First-principles data

MoWGeSi<sub>3</sub> (space group P4/mmm) by HSE12 → density of states within about 0.4 eV of the Fermi energy 0.060 states/eV per atom
zinc-blende AlP (space group F-43m), Pd substituting for Al, 1 in 27 by LDA (remark: doubtful: it includes the strain energy of another functional's geometry) → substitution energy E<sub>sub</sub> 2.40 eV
La8Ir3 (space group R-3), (0001) surface, 12.2 Å film by mTASK → calculated electronic band gap 0.00 eV
Rh<sub>5</sub>W (space group Amm2) by PBEsol → bulk modulus 304 GPa
Mo<sub>3</sub>Se<sub>4</sub>Te<sub>2</sub> (space group Cm) by vdW-DF2 → hole effective mass (harmonic mean over directions) 1.194 m_e
AgBSe<sub>2</sub> (space group P1), Sb on the Se site (site 2 of 4), 1 in 16 by CAM-B3LYP (remark: doubtful: differences from other cells or methods may come from unequal k-meshes, smearings or other settings) → largest local spin magnetic moment μ<sub>spin</sub> 0.210 μB
CoZr<sub>2</sub>S<sub>4</sub> (space group Cm), (010) slab, 8.9 Å film by PBEsol → mean nearest-neighbour (NN) spacing 2.308 angstrom, distance between the top and bottom atomic planes of the slab 7.678 angstrom, minimum nearest-neighbour distance 2.112 angstrom
BaZn2AlSn (space group I4mm), (100) surface, 9.2 Å film by HSE12+SOC → density of states within about 0.2 eV of the Fermi energy 0.363 states/eV per atom
Ti2TaMo6 (space group C2/m), neutral Mo vacancy (14-fold site), 27-atom cell, from the pure elements by HSE06 (remark: doubtful: it includes the strain energy of another functional's geometry) → E<sub>f</sub> 4.10 eV
Ag<sub>3</sub>SeF<sub>2</sub> (space group Immm), (010) slab, 5.2 Å film by HSE06 (remark: doubtful: it includes the strain energy of another functional's geometry) → γ<sub>surf</sub> 0.20 J m⁻²
BiAg<sub>2</sub>Mg<sub>2</sub>Sb (space group Imma) by MACE-MPA-0 (machine-learned potential) → ΔH<sub>f</sub> -0.18 eV/atom
Zn<sub>6</sub>Cu<sub>5</sub> (space group Immm), (001) slab, 11.3 Å film by SG4 (remark: doubtful: it includes the strain energy of another functional's geometry) → γ<sub>surf</sub> 1.41 J m⁻²
Mg2GeSi2O8 (space group C2/m) by SevenNet-l3i5 (machine-learned potential) → Θ<sub>D</sub> (elastic) 656.4 K
CuNiPd (space group I4mm), (110) slab, 7.5 Å film by PBEsol → γ<sub>surf</sub> 2.05 J m⁻²
hexagonal GaYO<sub>3</sub> (space group P6<sub>3</sub>cm) by DD-RSH-CAM → calculated largest energy gap near the Fermi level 6.212 eV, calculated electronic gap between occupied and empty levels 6.212 eV
YB2C (space group Pbam), (100) surface, 10.0 Å film by PBEsol → calculated electronic band gap 0.00 eV